bare TiN(100), reaction HfCp2Me2 → C12H15Hf* + H* (by C-H scission, with the H going to the surface's N; HfCp2Me2 = bis(cyclopentadienyl)dimethylhafnium), 1.16 nm² cell, gas at 10 Pa by transition-state theory on rev-vdW-DF2//r2SCAN+rVV10 (remark: this method missed its lab check on sticking probabilities; the product can fall back, so it assumes a further step that takes 1 s; with estimated vibrations) => log10 of the net rate per site in s⁻¹ at 150 °C, ignoring competing reactions -14.1, log10 of the net rate per site in s⁻¹ at 250 °C, ignoring competing reactions -13.9, log10 of the net rate per site in s⁻¹ at 350 °C, ignoring competing reactions -13.8, log10 of the net rate per site in s⁻¹ at 450 °C, ignoring competing reactions -13.6
polar orthorhombic (Pca21) Hf0.75Zr0.25O2 with La on 12.5% of the cation sites and compensating vacancies on 3.12% of the O sites, stress-free, one quasi-random Hf21Zr7La4O62 cell, single domain, axis 1 the long one and 3 along the polarization as counted from fluorite by DFT-PBEsol (remark: not checked against measurements; functionals disagree widely) => d33,f piezo coefficient of a clamped thin film (c-axis direction) -1.36 pm/V
otherwise hydrogen-terminated Si(111) surface, reaction NH3(g) → NH2* + H* (dissociative adsorption) at two neighbouring top atoms (bare Si and bare Si), periodic surface cell, 1.15 nm² by rev-vdW-DF2//r2SCAN+rVV10 (remark: not checked against measurements) => adsorption energy before reaction (negative if bound) -1.52 eV, overall reaction energy, from the separated reactants to the product -2.52 eV
bare ruthenium(0001), reaction MoO2Br2 → MoOBr2* + O*, supercell area 1.01 nm², p_gas = 10 Pa by transition-state theory on rev-vdW-DF2//r2SCAN+rVV10 (remark: this method missed its lab check on sticking probabilities; a higher saddle may lie on the way; a lower path may exist; a structure isn't fully relaxed; other bonds change too; the adsorbed molecule has a nearly broken bond; the product can fall back, so it assumes a further step that takes 1 s; with estimated vibrations) => log10 of the net rate per site in s⁻¹ at 150 °C, ignoring competing reactions -4.2, log10 of the net rate per site in s⁻¹ at 250 °C, ignoring competing reactions -2.3, log10 of the net rate per site in s⁻¹ at 350 °C, ignoring competing reactions -1.9, log10 of the net rate per site in s⁻¹ at 450 °C, ignoring competing reactions -1.6
Zr-Au compound ZrAu3 in Pmmn, orthorhombic, top-surface normal (110), J ∥ [001], single crystal, p = 0, b > a setting by r2SCAN + a Boltzmann size-effect model (remark: not checked against measurements; its bulk resistivity comes from a calculation that missed its lab check) => 295 K resistivity of a 5 nm-thick film 60.0 μΩ·cm, 295 K resistivity of a 10 nm-thick film 51.1 μΩ·cm, 295 K resistivity of a 20 nm-thick film 46.6 μΩ·cm
HfO2 (hafnium oxide) in Pca2_1, orthorhombic, Ti in an interstitial position, atoms exchanged with reservoirs of the pure elements by hybrid DFT (HSE06) (remark: a lower state may be missing; a hybrid suits this metal reservoir poorly; not checked against measurements) => ΔH_f (E_F = E_VBM + E_g/2) 1.38 eV, thermodynamically stable charge state at E_F = E_VBM + E_g/2 3 e, ΔE_f(q = +4) with the Fermi energy at the VBM -10.37 eV, ΔE_f(q = +3) with the Fermi energy at the VBM -7.73 eV, ΔE_f(q = +2) with the Fermi energy at the VBM -4.42 eV, ΔE_f(q = +1) with the Fermi energy at the VBM -0.05 eV
the gas-phase dissociative ionization e⁻ + SnH(OMe)3 → Sn(OMe)3⁺ + H + 2 e⁻ by PBE0-D3(BJ)//ωB97X-D3(BJ) (remark: not checked against measurements) => thermodynamic energy threshold E_thr at 0 K 10.45 eV
Si32C16O48H32 model of organosilicate glass (SiCOH) in which one bridge in four is CH2, reaction Si-C + H2O → Si-OH + H-C of one molecule with one Si-C bond, one reaction site chosen for a low transition state (1.86 Å bond, attacked Si with 3 O and 1 C nearest neighbors, leaving C with 2 H and 2 Si at 110°, 110° and 112° to the bond), evaluated in the pre-reaction complex by r2SCAN+rVV10 (remark: the glass is a bond-switching model) => net Bader charge of the silicon atom under attack 3.14 e, AIM charge on the departing carbon atom -1.56 e, atoms-in-molecules (AIM) net charge of the molecule's oxygen -1.24 e, Bader charge of the transferred hydrogen 0.63 e
β-Si3N4(0001) with NH2 and NH coverages of 6.0 and 6.0 nm⁻², band of the wag of CH2 bonded to C and N (mixed with the umbrella of CH3 bonded to C; 2 modes per cell) at the reacting site after the step N-H* + Hf(NEtMe)4 → N-Hf(NEtMe)3* + HNEtMe, supercell cross-section 1.5 nm² by DFT-PBEsol (remark: not checked against measurements; the product may have lower forms) => infrared intensity per cell for polarization perpendicular to the surface 0.4 km/mol
(110) face of bare molybdenum, ordered monolayer of the amine C8H19N (R-NH2 → RNH2*, R = octyl), surface density 4.77 molecules per nm², 1 in each cell by BEEF-vdW on rev-vdW-DF2 geometries (remark: not checked against measurements) => energy of reaction per attached molecule starting from the unfunctionalised substrate and the gas (negative if downhill) -1.22 eV, substrate work function before coating 4.79 eV
the gas-phase dissociative ionization e⁻ + n-C6H14 → CH3CH2CH2CH2CH2⁺ (rearranged) + CH3 + 2 e⁻, parent molecule: hexane by PBE0-D3(BJ)//ωB97X-D3(BJ) => thermodynamic energy threshold E_thr at 0 K 10.58 eV
a-InGaO (In:Ga = 2:1), O atom (bonded to 2 In and 1 Ga at 1.85 to 2.12 Å), undefected host, quenched structure no. 1 by HSE06 on r2SCAN geometries (remark: such values missed their lab check; a learned potential made the glass) => ¹⁷O quadrupolar coupling constant C_Q 5.19 MHz
wurtzite AlN with Ca on 16.7% of the cation sites and Hf on 16.7% of the cation sites, (0001) film at +2% biaxial strain, one quasi-random Al32Ca8Hf8N48 cell by DFT (r2SCAN) (remark: not checked against measurements) => ε_11^S (static, ⊥ c) 10.05, static dielectric constant along c at fixed strain 13.28
the gas-phase dissociative electron attachment e⁻ + MoO(Me-amd)2 → Mo(Me-amd)2 + O⁻, Me-amd: N,N'-dimethylacetamidinato by B2GP-PLYP-D3(BJ)//ωB97X-D3(BJ) (remark: not checked against measurements) => thermodynamic energy threshold E_thr at 0 K 5.89 eV
hydrogenated a-Si containing 10 atomic percent hydrogen (represented by H12Si108), reaction Si-H + HF → Si-F + H2 of one molecule with one Si-H bond, at one 1.49 Å bond picked for a low transition state, with the attacked Si bonded to H at 1.49, H at 1.49, Si at 2.30 and Si at 2.30 Å, and the leaving H to Si at 1.49 Å, the 2nd of 2 such by r2SCAN on r2SCAN+rVV10 geometries (remark: the same calculation in r2SCAN+rVV10 missed its lab check on reaction energies; a learned potential made the glass; some cells of the glass have a lower form) => overall reaction energy from the separated molecule and glass to the reacted glass and gaseous by-product (negative if exothermic) -0.98 eV
surface reaction CH3C(CH)CH2_ads → CH2C(CH)CH2_ads + H_ads on RhAl(110), Al/Rh termination by r2SCAN+rVV10//rev-vdW-DF2 (remark: the same calculation in rev-vdW-DF2 missed its lab check) => activation barrier relative to the adsorbed reactant 0.95 eV